DFT results

Task: estimate the DFT (r2SCAN) result for the 119Sn Mössbauer parameters of MnAu6Sn (P4/mmm, No. 123).
Answer: tin isomer shift referenced to SnO2 or CaSnO3 2.21 mm/s

Task: estimate the r2SCAN+rVV10 result for the 119Sn Mössbauer parameters of NpSn2Cl8 (C2/m, No. 12).
Answer: tin isomer shift referenced to SnO2 or CaSnO3 4.22 mm/s, quadrupole splitting (QS) at the Sn site 0.84 mm/s, principal EFG component Vzz at the Sn site -9.08 ×10²¹ V/m² and asymmetry parameter η of the Sn EFG tensor 0.88